Simulation summary

transition-state theory on RPBE//r²SCAN+rVV10 gives the reaction GeCl2(g) → GeCl2* (addition to dangling bonds; the Ge atom bridges the two sites) at two bonded surface atoms (bare Si and bare Si) on otherwise H-covered Si(110) (1.25 nm² cell) (remark: r2SCAN+rVV10 missed its lab check on barriers; a barrierless path may exist; a lower path may exist) a log rate (base 10, s⁻¹ per free site) with the gas at 1 Torr as the initial state, at 800 °C of 1.8, a log rate (base 10, s⁻¹ per free site) with the gas at 1 Torr as the initial state, at 1000 °C of 1.8, a base-10 logarithm of the rate constant (s⁻¹) at 400 °C, with the adsorbed state as the initial state of 11.2, a base-10 logarithm of the rate constant (s⁻¹) at 600 °C, with the adsorbed state as the initial state of 11.5, a base-10 logarithm of the rate constant (s⁻¹) at 800 °C, with the adsorbed state as the initial state of 11.6 and a base-10 logarithm of the rate constant (s⁻¹) at 1000 °C, with the adsorbed state as the initial state of 11.8.
transition-state theory on HSE06-D3(BJ)//r²SCAN+rVV10 predicts that the etch step (*O)2SiF(OH) + HF(g) → (*O)SiF2(OH) + *OH (HF breaking the Si-O back bond) on a-SiO$_2$ surface, OH coverage 4.1 nm⁻² (at a site where one Si atom starts bonded to F at 1.59, O at 1.59, O at 1.61, O at 1.63 Å, 1.45 nm² cell) (remark: r2SCAN+rVV10 missed its lab check on barriers; a higher saddle may lie on the way; one patch of a glass that a learned potential made; one site of one small amorphous model; the reference surface relaxed to a lower form; the surface is metastable, as it has a lower form) has a lg(r/s⁻¹) per free surface site at 250 °C, starting from the gas at a pressure of 1 Torr of -2.7, a lg(r/s⁻¹) per free surface site at 600 °C, starting from the gas at a pressure of 1 Torr of -0.6, a base-10 logarithm of the forward rate constant in s⁻¹ at 25 °C, with the adsorbed state as the initial state of -7.2, a base-10 logarithm of the forward rate constant in s⁻¹ at 250 °C, with the adsorbed state as the initial state of 1.1 and a base-10 logarithm of the forward rate constant in s⁻¹ at 600 °C, with the adsorbed state as the initial state of 5.5.